We ran r2SCAN meta-GGA on CeRh2B2C in I4/mmm, tetragonal (remark: metallic, and in good metals electrons carry most of the heat) and found that its bulk over shear modulus is 3.25, its longitudinal sound speed is 5.89 km/s, its transverse sound speed is 2.75 km/s, its mean sound speed is 3.10 km/s, its Debye temperature is 397 K and its minimum lattice thermal conductivity is 1.2 W/(m K).

We ran r²SCAN+rVV10 on YO(NO3) in Pcca, orthorhombic and found that its bulk over shear modulus is 1.55, its longitudinal sound speed is 5.48 km/s, its transverse sound speed is 3.22 km/s, its mean sound speed is 3.57 km/s, its Debye temperature is 473 K and its minimum lattice thermal conductivity is 1.3 W/(m K).

When C2S2Cl4 in P21/c is calculated with r²SCAN+rVV10, the bulk over shear modulus is 1.96, the longitudinal sound speed is 2.97 km/s, the transverse sound speed is 1.64 km/s, the mean sound speed is 1.82 km/s, the Debye temperature is 195 K and the minimum lattice thermal conductivity is 0.45 W/(m K).

We ran r2SCAN meta-GGA on Cu2Ga in P-62m (remark: metallic, and in good metals electrons carry most of the heat) and found that its bulk over shear modulus is 2.76, its longitudinal sound speed is 4.86 km/s, its transverse sound speed is 2.40 km/s, its mean sound speed is 2.70 km/s, its Debye temperature is 345 K and its minimum lattice thermal conductivity is 1.0 W/(m K).

When the Rh-Cu-Au-In compound RhCuAuIn in Pmmm, orthorhombic is calculated with r2SCAN meta-GGA (remark: metallic, and in good metals electrons carry most of the heat), the bulk over shear modulus is 2.57, the longitudinal sound speed is 4.39 km/s, the transverse sound speed is 2.22 km/s, the mean sound speed is 2.49 km/s, the Debye temperature is 297 K and the minimum lattice thermal conductivity is 0.79 W/(m K).

We ran r2SCAN meta-GGA on the chromium manganese boride Cr2MnB2 in P4/mbm, tetragonal (remark: metallic, and in good metals electrons carry most of the heat) and found that its bulk over shear modulus is 1.14, its longitudinal sound speed is 8.79 km/s, its transverse sound speed is 5.59 km/s, its mean sound speed is 6.15 km/s, its Debye temperature is 881 K and its minimum lattice thermal conductivity is 2.6 W/(m K).

When RuOF in P42/m is calculated with r2SCAN meta-GGA, the bulk over shear modulus is 3.35, the longitudinal sound speed is 6.17 km/s, the transverse sound speed is 2.85 km/s, the mean sound speed is 3.21 km/s, the Debye temperature is 424 K and the minimum lattice thermal conductivity is 1.3 W/(m K).

We ran r2SCAN meta-GGA on the Nb-V-W compound NbV14W in Cmmm, orthorhombic (remark: metallic, and in good metals electrons carry most of the heat) and found that its bulk over shear modulus is 3.24, its longitudinal sound speed is 5.51 km/s, its transverse sound speed is 2.58 km/s, its mean sound speed is 2.90 km/s, its Debye temperature is 359 K and its minimum lattice thermal conductivity is 1.0 W/(m K).

When the lanthanum rhodium phosphide La2Rh6P in Fm-3m, cubic is calculated with r2SCAN meta-GGA (remark: metallic, and in good metals electrons carry most of the heat), the bulk over shear modulus is 4.20, the longitudinal sound speed is 4.58 km/s, the transverse sound speed is 1.95 km/s, the mean sound speed is 2.20 km/s, the Debye temperature is 254 K and the minimum lattice thermal conductivity is 0.71 W/(m K).

We ran r²SCAN+rVV10 on the hafnium titanium telluride HfTi2Te4 in C2/m, monoclinic (remark: metallic, and in good metals electrons carry most of the heat) and found that its bulk over shear modulus is 1.42, its longitudinal sound speed is 3.85 km/s, its transverse sound speed is 2.32 km/s, its mean sound speed is 2.57 km/s, its Debye temperature is 260 K and its minimum lattice thermal conductivity is 0.55 W/(m K).

We ran r2SCAN meta-GGA on the La-Ni-Ag compound La12Ni6Ag in Im-3, cubic (remark: metallic, and in good metals electrons carry most of the heat) and found that its bulk over shear modulus is 3.20, its longitudinal sound speed is 2.81 km/s, its transverse sound speed is 1.32 km/s, its mean sound speed is 1.49 km/s, its Debye temperature is 147 K and its minimum lattice thermal conductivity is 0.33 W/(m K).

We ran r2SCAN meta-GGA on ordered SrIn0.5Al3.5 in P-4m2, tetragonal (remark: metallic, and in good metals electrons carry most of the heat) and found that its bulk over shear modulus is 1.83, its longitudinal sound speed is 5.28 km/s, its transverse sound speed is 2.97 km/s, its mean sound speed is 3.30 km/s, its Debye temperature is 345 K and its minimum lattice thermal conductivity is 0.77 W/(m K).

We ran r2SCAN meta-GGA on Zr2Co2Al in Immm (remark: metallic, and in good metals electrons carry most of the heat) and found that its bulk over shear modulus is 2.79, its longitudinal sound speed is 5.50 km/s, its transverse sound speed is 2.71 km/s, its mean sound speed is 3.04 km/s, its Debye temperature is 360 K and its minimum lattice thermal conductivity is 0.96 W/(m K).

We ran r²SCAN+rVV10 on the Ba-Rh-Cu-Zn compound Ba4Rh2CuZn in P-6m2, hexagonal (remark: metallic, and in good metals electrons carry most of the heat) and found that its bulk over shear modulus is 4.04, its longitudinal sound speed is 2.37 km/s, its transverse sound speed is 1.02 km/s, its mean sound speed is 1.15 km/s, its Debye temperature is 105 K and its minimum lattice thermal conductivity is 0.23 W/(m K).

When Sr8RhAgAu2 in P2/m is calculated with r2SCAN meta-GGA (remark: metallic, and in good metals electrons carry most of the heat), the bulk over shear modulus is 2.27, the longitudinal sound speed is 2.80 km/s, the transverse sound speed is 1.47 km/s, the mean sound speed is 1.65 km/s, the Debye temperature is 142 K and the minimum lattice thermal conductivity is 0.27 W/(m K).

We ran r2SCAN meta-GGA on the strontium iridium germanide Sr3Ir2Ge4 in C2/m, monoclinic (remark: metallic, and in good metals electrons carry most of the heat) and found that its bulk over shear modulus is 1.88, its longitudinal sound speed is 3.90 km/s, its transverse sound speed is 2.17 km/s, its mean sound speed is 2.42 km/s, its Debye temperature is 253 K and its minimum lattice thermal conductivity is 0.56 W/(m K).